Simulation summary

formula, symmetry, case, functional, remark, result
"Al–Sc co-doped polar o-phase ZrO2 (Pca2_1) with Al on 3.12% and Sc on 3.12% of cation sites, compensated by vacancies on 1.56% of O sites", -, "stress-free, one quasi-random Zr30AlScO63 cell", LDA, not checked against measurements, unit-cell dimension a 5.193 Å; b-axis lattice constant 5.006 Å; lattice parameter c 5.028 Å
Al2O3 (aluminium oxide), -, "primary knock-on oxygen atom, corundum structure, bonded to 4 Al, 190-atom cell at 0 K, kicked about 3° off the line of one of its bonds, away from that neighbour, 45° from pointing at a bonded neighbour, 60° from the c axis, on a line that passes 1.0 Å from the O atom 4.5 Å ahead, one trajectory after a recoil of 35.7 eV", r²SCAN molecular dynamics, -, kinetic energy of the primary knock-on atom at 28.14 fs 6.71 eV; kinetic energy of the primary knock-on atom at 41.01 fs 2.35 eV; kinetic energy of the primary knock-on atom at 62.95 fs 1.20 eV; kinetic energy of the primary knock-on atom at 92.64 fs 0.40 eV; kinetic energy of the primary knock-on atom at 140.79 fs 0.62 eV; kinetic energy of the primary knock-on atom at 208.53 fs 0.03 eV
wz-Al0.83Sc0.17N with a cation-site La concentration of 16.7%, -, "stress-free, one quasi-random Al32Sc8La8N48 cell", HSE06, this method missed its lab check, calculated E_gap (counting any defect levels) 3.35 eV
low-density amorphous structure of InGaZnO4 at 4.75 grams per cubic centimetre, -, "O atom (bonded to 2 In and 1 Ga; 3.21 Å from the defect) at interstitial H (charge -1; as H on metal; nearest metals Ga at 1.6 Å, Ga at 2.0 Å, Ga at 2.8 Å, Zn at 3.3 Å and In at 3.4 Å)", r2SCAN, such values missed their lab check; a learned potential made the glass; usually not the lowest form at this charge, oxygen-17 quadrupolar coupling C_Q 5.08 MHz; EFG asymmetry parameter η 0.53
gaseous WO2(OEt)2, -, name: diethoxodioxotungsten, ωB97M-V without VV10//ωB97X-D3(BJ), not checked against measurements, mean static electronic polarizability volume α′ 15.4 Å3
surface step CH2CO* + O* → CHCO* + OH* on the (110) face of molybdenum, -, -, optB88-vdW//rev-vdW-DF2, not checked against measurements, reaction energy with each species adsorbed separately 0.65 eV
amorphous In2O3 (a-In2O3), -, "O atom (of a hydroxyl; neighbours In at 2.24 Å (which has 6 O), In at 2.26 Å (6 O), In at 2.27 Å (6 O); H at 0.996 Å; 1.0 Å from the defect) at interstitial H (charge -1; as a hydroxyl; nearest metals In at 2.9 Å, In at 2.9 Å, In at 2.9 Å, In at 3.0 Å and In at 3.0 Å)", LAK on r²SCAN geometries, "such values missed their lab check; a learned potential made the glass; it may ionize in a larger cell; metals trap two of the electrons, and in HSE06 such forms are almost never as stable as charge +1; includes a lasting rearrangement of the glass", oxygen-17 quadrupolar coupling C_Q -5.11 MHz; EFG asymmetry parameter η 0.15
amorphous SiO2 film surface with an areal OH density of 4.1/nm², -, "reaction O-[C5H13O2Si]* + Mo(NtBu)2(NMe2)2 → O-Mo(NtBu)2(NMe2)* + [C5H13O2Si]NMe2 (Mo(NtBu)2(NMe2)2 = bis(tert-butylimido)bis(dimethylamido)molybdenum) at a full inhibitor layer of trimethoxy(propyl)silane (bound by Si(nPr)(OMe)3 + H* → SiC5H13O2* + CH4O; 2.8 per nm²), less one molecule per cell,, 1.45 nm² cell, gas at 10 Pa", transition-state theory on r²SCAN+rVV10, not checked against measurements; an unconfirmed saddle; one patch of a glass that a learned potential made; the slab has a lower form; with estimated vibrations, log10 of the first-order pre-exponential factor for reaction of the adsorbed species in s⁻¹ at 250 °C 9.9; base-10 logarithm of the unimolecular rate constant from the adsorbed state in s⁻¹ at 250 °C -12.2
an isolated pair of neutral H and Bi atoms, -, "lowest electronic state found, relative to the separate atoms", scalar-relativistic MP2, "not checked against measurements; lacks spin-orbit coupling, which matters here", interaction energy at a separation of 0.5 Å 151.5 eV; interaction energy at a separation of 0.6 Å 87.18 eV; interaction energy at a separation of 0.7 Å 52.58 eV; interaction energy at a separation of 0.8 Å 32.37 eV; interaction energy at a separation of 0.9 Å 19.80 eV; interaction energy at a separation of 1 Å 11.71 eV
the gas-phase dissociation AsMe2(NCO) → AsMe2 + NCO, -, -, CCSD(T)//ωB97X-D3(BJ), not checked against measurements, D_0 3.54 eV
WC (tungsten monocarbide), P-6m2, interstitial Mn (Mn_i) diffusion, RPBE on r²SCAN geometries, not checked against measurements, "migration barrier within the (001) plane 2.90 eV; Em (3D), upper bound 4.19 eV; transition-state solution energy of Mn, highest saddle, vs. elemental bulk Mn 9.36 eV"
gaseous TiCl(NH3), -, name: amminechlorotitanium, r²SCAN-D4//ωB97X-D3(BJ), not checked against measurements; a ground state's spin is unsure, adiabatic ionization energy (AIE) 5.94 eV; electron affinity (vertical) 0.55 eV; adiabatic electron affinity 0.61 eV
β-Si3N4(0001) with 6.0 OH and 6.0 NH per nm², -, "reaction O-H* + Hf(MeCp)2Me(OMe) → O-Hf(MeCp)2Me* + MeOH (Hf(MeCp)2Me(OMe) = methoxo(methyl)bis(methylcyclopentadienyl)hafnium), 1.50 nm² cell", HSE06-D3(BJ)//r²SCAN+rVV10, not checked against measurements; the slab has a lower form, "ΔE_rxn (separated reactants → adsorbed products) -0.71 eV; ΔE_rxn (separated reactants → separated products) -0.67 eV; reaction energy from the separated reactants to the separated products, with the surface annealed -0.79 eV; gaseous product desorption energy 0.04 eV"
amorphous Ga-Zn oxide (Ga:Zn = 2:1), -, "O atom (bonded to 3 Ga and 1 Zn; 3.21 Å from the defect) at an O vacancy (charge 0; the missing O was bonded to 2 Ga and 2 Zn; nearest metals Ga at 1.4 Å, Ga at 1.6 Å, Zn at 2.1 Å, Zn at 2.6 Å and Ga at 3.4 Å)", r2SCAN, such values missed their lab check; a learned potential made the glass, oxygen-17 quadrupolar coupling C_Q -3.41 MHz; EFG asymmetry parameter η 0.76
reaction IrH(PF3)4* → IrH(PF3)3* + PF3* on Si-terminated IrSi(011) (axes b < a < c), -, -, optB88-vdW//rev-vdW-DF2, this method puts whole depositions too far uphill, reaction energy with each species adsorbed separately -1.62 eV
tetragonal P42/nmc ZrO2 with V substituting 12.5% of the cation sites and N substituting 6.25% of the anion sites, -, "stress-free, one quasi-random Zr28V4O60N4 cell", r²SCAN+rVV10, "the tetragonal cell is distorted, and is tetragonal only on average", calculated density 5.827 g/cm^3; effective polar vibrational mode frequency 257 cm-1